DFT results

orthorhombic Co₃Pt₅ (Cmmm, no. 65), neutral v_Pt (site 2 of 3), 32-atom host supercell, Co-rich regime | DFT (r2SCAN) (remark: doubtful) | formation energy E_f 1.75 eV
triclinic In₇P₄Sb₃ (P1, no. 1), neutral v_P (site 3 of 4), 28-atom cell, chemical potentials of the pure elements | PET-MAD-S 1.6 (machine-learned potential) | formation energy E_f 2.41 eV
tetragonal Nb₂TiMoC₄ (I4̄m2, no. 119), neutral Ti_Nb (site 2 of 2), 32-atom cell, chemical potentials of the pure elements | SevenNet-0 (machine-learned potential) | formation energy E_f -0.99 eV
In3GaSb4 (C2), neutral Sb interstitial, 24-atom cell, from the pure elements | DFT (r2SCAN) (remark: doubtful: a label or description may not fit the structure that was computed) | formation energy E_f 1.04 eV
orthorhombic Hf₂Pt₂AlSb (Fdd2, no. 43), neutral Hf_Pt, 24-atom cell, chemical potentials of the pure elements | DFT (r2SCAN) | formation energy E_f 7.09 eV
cubic Nb₃Ru (Pm3̄n, no. 223), neutral v_Ru, 32-atom host supercell, Ru-rich regime | r2SCAN+SOC (remark: doubtful: it includes the strain energy of another functional's geometry) | formation energy E_f 4.52 eV
Cd3SnS4 (P4/mmm), neutral Cd vacancy (site 2 of 2), 32-atom cell, from the pure elements | DFT (PBEsol) (remark: doubtful) | formation energy E_f 1.35 eV
trigonal Mg₃Y₃PdCuAl (P3, no. 143), neutral Oᵢ, 27-atom cell, chemical potentials of the pure elements | DFT (PBEsol) | formation energy E_f -4.55 eV
Mg3Ga2GeO8 (Cm), neutral Mg-on-Ga antisite (site 2 of 2), 28-atom cell, from the pure elements | MACE-MPA-0+D3(BJ) (machine-learned potential) | formation energy E_f -1.05 eV
tetragonal La₂Pd₄Ge₃Si (P4̄m2, no. 115), neutral v_Ge (5-fold site), 30-atom cell, chemical potentials of the pure elements | DFT (PBEsol) | formation energy E_f 2.71 eV
hexagonal AuCu₆Sn₅ (P6̄m2, no. 187), neutral v_Cu (site 2 of 3), 36-atom cell, chemical potentials of the pure elements | r2SCAN+rVV10 | formation energy E_f 0.55 eV
In₂S₂Se, neutral v_S in a sheet, 35-atom cell, chemical potentials of the pure elements | DFT (r2SCAN) | formation energy E_f 2.14 eV
tetragonal Ti₃Co₅B₂ (P4/mbm, no. 127), neutral v_B, 40-atom cell, chemical potentials of the pure elements | DFT (PBEsol) (remark: doubtful) | formation energy E_f 1.79 eV
Ge2STe (Cc), neutral Li interstitial, 32-atom cell, from the pure elements | DFT (r2SCAN) (remark: doubtful: it includes the strain energy of another functional's geometry) | formation energy E_f -0.14 eV
GeSi5 (R3), neutral Ge vacancy (site 1 of 2), 48-atom cell, Si-rich | hybrid DFT (HSE06) (remark: doubtful: it includes the strain energy of another functional's geometry) | formation energy E_f 4.31 eV
rhombohedral Sb₄Se₃ (R3̄m, no. 166), neutral Oᵢ, 28-atom host supercell, Se-rich regime | r2SCAN+D3(BJ) | formation energy E_f -1.01 eV
Nb10Ga3Sn3 (P1), neutral Ga vacancy (next to 2 Ga and 8 Nb), 32-atom cell, from the pure elements | PET-MAD-S 1.6 (machine-learned potential) | formation energy E_f 3.35 eV
Sr2Au (I4/mcm), neutral N interstitial, 24-atom cell, Au-rich | hybrid DFT (HSE06) (remark: doubtful: it includes the strain energy of another functional's geometry) | formation energy E_f -0.91 eV
orthorhombic La₅Pd₂Ga (Fmmm, no. 69), neutral v_Ga, 32-atom cell, chemical potentials of the pure elements | DFT (r2SCAN) | formation energy E_f 2.22 eV
trigonal Zr₂S₃ (P3̄1c, no. 163), neutral v_Zr (site 1 of 3), 40-atom host supercell, S-rich regime | hybrid DFT (HSE06) (remark: doubtful: it includes the strain energy of another functional's geometry) | formation energy E_f -1.54 eV
orthorhombic Fe₃Pd₁₃ (Amm2, no. 38), neutral v_Pd (site 5 of 7), 32-atom host supercell, Pd-rich regime | SevenNet-0 (machine-learned potential) | formation energy E_f 1.38 eV
Fe3Co2Pt3Ni4 (Pm), neutral Ni vacancy (next to 2 Co, 4 Fe and 6 Ni), 24-atom cell, from the pure elements | MACE-MPA-0 (machine-learned potential) | formation energy E_f 1.85 eV
rhombohedral Ga₇P₆Sb (R3m, no. 160), neutral v_P (site 6 of 6), 42-atom cell, chemical potentials of the pure elements | DFT-LDA (remark: doubtful: it includes the strain energy of another functional's geometry) | formation energy E_f 3.31 eV
monoclinic Li₄Ca₃Si₂N₆ (C2/m, no. 12), neutral v_N (4-fold site), 30-atom cell, chemical potentials of the pure elements | MACE-MPA-0 (machine-learned potential) | formation energy E_f 3.85 eV
tetragonal FeIrRhPd (P4mm, no. 99), neutral Ir_Rh, 32-atom cell, chemical potentials of the pure elements | DFT (r2SCAN) (remark: doubtful) | formation energy E_f 0.12 eV
tetragonal Rb₂K₂OBr₂ (I4/mmm, no. 139), neutral Kᵢ, 35-atom cell, chemical potentials of the pure elements | DFT (r2SCAN) (remark: doubtful) | formation energy E_f 1.63 eV
monoclinic Hf₅AlSn₂ (C2/c, no. 15), neutral v_Sn, 32-atom cell, chemical potentials of the pure elements | DFT (r2SCAN) | formation energy E_f 3.64 eV
triclinic Ta₂W₂S₇Te (P1, no. 1), neutral v_S (site 2 of 7), 24-atom cell, chemical potentials of the pure elements | r2SCAN+D3(BJ) | formation energy E_f 3.74 eV
monoclinic In₂Ga₃Al₃N₈ (Cm, no. 8), neutral Al_Ga (site 2 of 3), 32-atom cell, chemical potentials of the pure elements | r2SCAN+D4 | formation energy E_f -1.88 eV
tetragonal Mg₅Sc₃ (I4/mmm, no. 139), neutral Mg_Sc (8-fold site), 32-atom host supercell, Mg-rich regime | DFT (r2SCAN) | formation energy E_f 0.30 eV
trigonal In₃AlSb₄ (P3m1, no. 156), neutral v_Sb (site 4 of 4), 32-atom cell, chemical potentials of the pure elements | hybrid DFT (HSE06) (remark: doubtful: it includes the strain energy of another functional's geometry) | formation energy E_f 2.84 eV
triclinic Ag₃As₂O₈ (P1̄, no. 2), neutral v_Ag (4-fold site), 26-atom cell, chemical potentials of the pure elements | hybrid DFT (HSE06) (remark: doubtful: it includes the strain energy of another functional's geometry) | formation energy E_f 2.16 eV